Within RPBE//rev-vdW-DF2, the TiBr2* + H* → TiBr* + HBr* step on C54-structured TiSi2(131) with Si/Ti termination, Miller indices referred to axes a < b < c (remark: no saddle, and the path may rise further) is found to have an energy of the proposed path's top above the separately adsorbed reactants of 2.52 eV. Within optB88-vdW//rev-vdW-DF2, the reaction Mo(CH2CHCH2)Cp(CO)2* + O* → Mo(CH2CHCH2)Cp(CO)* + CO2* on Mo(110) precovered with 9.1 O per nm² (periodic surface cell of 1.75 square nanometres) (remark: the same calculation in rev-vdW-DF2 missed its lab check on clean surfaces' barriers; the barrier may be too high, as the path starts above the reactants' lowest state; a lower path, on which other bonds change too, may exist; no saddle, and the path may rise further) is found to have an energy of the proposed path's top above the separately adsorbed reactants of 1.69 eV. the reaction ZrCl* + H* → Zr* + HCl* on Al-terminated D023-ZrAl3(110) was studied in optB88-vdW//rev-vdW-DF2 (remark: the same calculation in rev-vdW-DF2 missed its lab check; a lower minimum lies just before the saddle; no saddle was found on the path; the top lies below the separated reactants or products), where its energy of the proposed path's top above the separately adsorbed reactants equals 2.65 eV. MoBr2* + H* → MoBr* + HBr* on Mo/Si-terminated tetragonal MoSi2(110) was studied in rev-vdW-DF2 (remark: this method missed its lab check; no saddle, and the path may rise further), where its energy of the proposed path's top above the separately adsorbed reactants equals 1.98 eV. the reaction ScCl3* + SiH3* → ScCl2* + SiH3Cl* on Sc/Si-terminated ScSi(010) (axes c < a < b) was studied in rev-vdW-DF2 (remark: this method missed its lab check; no saddle was found on the path), where its energy of the proposed path's top above the separately adsorbed reactants equals 2.39 eV.